Computed values

Formula  Symmetry  Case  Method  Result
tetragonal RuNbN2  P4/mmm  at the lattice parameters of TaNbN2  DFT-PBE  mean nearest-neighbour distance 2.208 angstrom; mean distance between the ruthenium site and the 6 closest atoms 2.209 angstrom
Sn5Cd3O8  Cm  +2.4% biaxial strain in the (001) plane, other dimensions held  rVV10  mean nearest-neighbour distance 2.162 angstrom; shortest center-to-vertex distance in the Cd coordination polyhedron 2.251 angstrom; longest Cd–X distance (X = first-shell neighbor) 2.785 angstrom
RuIrCu6Al8  Cmmm  +1% uniaxial strain along [100], other dimensions held  DFT-PBE  mean nearest-neighbour distance 2.589 angstrom; shortest center-to-vertex distance in the Cu coordination polyhedron 2.582 angstrom; longest Cu–X distance (X = first-shell neighbor) 3.112 angstrom
HfZrO4  P-4m2  +2.4% uniaxial strain along [001], other dimensions held  DFT-PBEsol  mean nearest-neighbour distance 2.060 angstrom; shortest center-to-vertex distance in the O coordination polyhedron 2.054 angstrom; longest O–X distance (X = first-shell neighbor) 2.065 angstrom
ordered Sn0.75Ge0.25S2  -  2D form, uniaxially strained by +3% along a shortest lattice vector, transverse dimensions unchanged  DFT-PBEsol  mean nearest-neighbour distance 2.505 angstrom; distance between the outermost atomic planes 3.002 angstrom; shortest center-to-vertex distance in the S coordination polyhedron 2.389 angstrom; longest S–X distance (X = first-shell neighbor) 2.584 angstrom
Ge4Si  Imma  +3% biaxial strain in the (001) plane, other dimensions held  DFT-PBEsol  mean nearest-neighbour distance 2.475 angstrom; shortest center-to-vertex distance in the Si coordination polyhedron 2.429 angstrom; longest Si–X distance (X = first-shell neighbor) 2.462 angstrom
rhombohedral YSc3GaN5  R3m  at the lattice parameters of YSc3InN5  DFT-PBE  mean nearest-neighbour distance 2.302 angstrom; mean distance between the gallium site and the 6 closest atoms 2.259 angstrom
B2 NiAl  Pm-3m  (001)-plane biaxial strain: +1%, cell clamped out of plane  DFT-PBE  mean nearest-neighbour distance 2.522 angstrom; shortest center-to-vertex distance in the Al coordination polyhedron 2.522 angstrom; longest Al–X distance (X = first-shell neighbor) 2.522 angstrom